Simulation summary

At the DFT-r2SCAN level, the (110) Mo6Co5Si7 surface (space group No. 12) (spin polarization neglected) shows a surface energy of 2.57 J/m2. At the DFT-r2SCAN level, the (10-14) surface of Sr3As2 (space group R-3c) shows a surface energy of 0.65 J/m2. At the r²SCAN+U level, the (10-11) MnSiO3 surface (space group No. 148) shows a surface energy of 0.87 J/m2. According to r²SCAN+rVV10, Y2BiO5 (space group No. 14) has a calculated band gap of 1.25 eV. At the DFT-r2SCAN level, Y2MoO5 (space group No. 2) shows a density of 5.66 g/cm³, an energy above competing phases of 9 meV/atom and a cohesive energy of 6.77 eV/atom. According to DFT-r2SCAN, YCu2Si (space group No. 63) has an energy of formation of -0.49 eV/atom. According to r²SCAN+U, Y2Mn2O5 (space group No. 115) has a calculated band gap of 1.20 eV. At the DFT-r2SCAN level, LiCa6NiMn2O12 (space group No. 155) shows a net moment of 0.00 μB/atom.